Calculated properties

TiCl2 (Fmm2) | r2SCAN+rVV10 | calculated bandgap 0.88 eV
Sr₃Sb₂O₈ (R3̄m, rhombohedral), +2% biaxial strain in the (0001) plane, other dimensions held | evGW@r2SCAN | calculated bandgap 5.59 eV
NiMoSb₂ (P6₃/mmc, hexagonal) | DFT (PBEsol) | calculated bandgap 0.00 eV
W₃S₂ (I4/mmm, tetragonal), on the lattice of Nb3S2 | HSE06 hybrid DFT | calculated bandgap 0.00 eV